Calculated properties

reduced-density amorphous InGaZnO4 (ρ = 5.53 g cm⁻³), O atom (bonded to 2 In and 3 Zn; 3.39 Å from the defect) at an O vacancy holding one H (charge +1; as H on metal; the missing O was bonded to 1 In, 1 Ga and 1 Zn; nearest metals Ga at 1.7 Å, Zn at 2.0 Å, In at 2.3 Å, Ga at 2.8 Å and Ga at 3.3 Å) by LAK on r2SCAN geometries (remark: such values missed their lab check; a learned potential made the glass; includes a lasting rearrangement of the glass) -> ¹⁷O NMR quadrupolar coupling parameter C_Q -1.54 MHz